Calculated properties

Cu2Ga2Te3S (C2), V_Cu^{×}, μ_Cu at the Cu-rich limit / r2SCAN / defect formation energy: 0.21 eV
Ca2Al2O5 (Ima2), neutral Ca vacancy, Ca-rich / r2SCAN / defect formation energy: 8.65 eV
Cd4BeSe5 (cadmium beryllium selenide) (I-4), V_Se^{×}, μ_Se at the Se-rich limit / r²SCAN+rVV10 / defect formation energy: 2.73 eV
Au3Te6Se4 (P-1), V_Se^{×}, μ_Se at the Se-rich limit / r²SCAN+rVV10 / defect formation energy: 1.06 eV
Mg4In2N (magnesium indium nitride) (I4_1/amd), V_N^{×}, μ_N at the N-rich limit / r2SCAN / defect formation energy: 2.29 eV
NaGe2N3 (Cmc2_1), V_N^{×}, μ_N at the N-rich limit / r2SCAN / defect formation energy: 2.06 eV
cubic double perovskite Sr2AlNbO6, V_Nb^{×}, μ_Nb at the Nb-rich limit / r2SCAN / defect formation energy: 16.32 eV
Cu3SbTe4 (I-42m), V_Te^{×}, μ_Te at the Te-rich limit / r²SCAN+rVV10 / defect formation energy: 1.33 eV
Ba3W2O9 (R-3c), neutral W vacancy, W-rich / r2SCAN / defect formation energy: 12.69 eV